First-principles data

According to SCAN, Au2Na3 (space group No. 123) (at 2 gigapascals) has an electronic density of states near the Fermi level (within about 0.2 eV) of 0.202 states/eV per atom. According to RPBE, Ti2NaCAs (space group No. 99) (-3.6% [100] uniaxial strain) (remark: doubtful) has an electronic density of states near the Fermi level (within about 0.2 eV) of 0.510 states/eV per atom. According to GFN1-xTB (tight binding), GeSi4C4Sn (space group No. 44) (biaxial ε∥ = -1%, (001) plane) has an electronic density of states near the Fermi level (within about 0.2 eV) of 0.179 states/eV per atom, a strain energy per atom of 2.157 meV atom⁻¹ and a ⟨σ∥⟩ (tension positive) of -2.617 GPa. According to PBE, CdTiCo6C2 (space group P4/mmm) (remark: doubtful) has an electronic density of states near the Fermi level (within about 0.2 eV) of 0.522 states/eV per atom. According to PBE, InAuO (space group P4/mmm) has an electronic density of states near the Fermi level (within about 0.2 eV) of 0.342 states/eV per atom and an avg. Fermi velocity vF of 6.166 10⁵ m/s. According to PBEsol+D3(BJ), In2AuSb2 (space group No. 41) (remark: doubtful) has an electronic density of states near the Fermi level (within about 0.2 eV) of 0.443 states/eV per atom. At the vdW-DF-C09 level, In2Pd3 (space group No. 166) (fixed Li3In2 cell) shows an electronic density of states near the Fermi level (within about 0.2 eV) of 0.424 states/eV per atom. According to PBE, InGaAsBi (space group Pmm2) (-2.4% biaxial strain in the (100) plane) (remark: doubtful) has an electronic density of states near the Fermi level (within about 0.2 eV) of 0.081 states/eV per atom. According to rSCAN, GaTe (space group No. 194) (fixed GaSe cell) has an electronic density of states near the Fermi level (within about 0.2 eV) of 0.024 states/eV per atom. At the LDA level, AlBP2 (space group P-3m1) shows an electronic density of states near the Fermi level (within about 0.2 eV) of 0.295 states/eV per atom. According to PBEsol, WZrNa2S4 (space group No. 187) (biaxial ε∥ = +1%, (11-20) plane) has an electronic density of states near the Fermi level (within about 0.2 eV) of 0.714 states/eV per atom. At the r²SCAN level, ordered NiSi0.25Ge0.75 (space group No. 6) shows an electronic density of states near the Fermi level (within about 0.2 eV) of 0.279 states/eV per atom. At the LDA level, AgCo3 (space group No. 187) (fixed Co3Pd cell) shows an electronic density of states near the Fermi level (within about 0.2 eV) of 0.899 states/eV per atom, an avg. Fermi velocity vF of 3.010 10⁵ m/s, a spin polarisation of the electronic states near the Fermi level of -56.64 % and a largest on-site spin moment of 1.562 Bohr magnetons. At the PBEsol level, D019 Al3Y (space group No. 194) (biaxial ε∥ = -2.4%, (0001) plane) shows an electronic density of states near the Fermi level (within about 0.2 eV) of 0.444 states/eV per atom and a ⟨σ∥⟩ (tension positive) of -3.290 GPa. At the PBE level, Cu2NF (space group No. 115) (+1.2% [110] uniaxial strain) shows an electronic density of states near the Fermi level (within about 0.2 eV) of 0.338 states/eV per atom, an avg. Fermi velocity vF of 3.412 10⁵ m/s, a strain energy per atom of 0.142 meV atom⁻¹ and a uniaxial stress (tension positive) of 0.349 GPa. According to PBEsol, Zn2Au (space group No. 225) (fixed AuAl2 cell) has an electronic density of states near the Fermi level (within about 0.2 eV) of 0.358 states/eV per atom and an avg. Fermi velocity vF of 11.41 10⁵ m/s.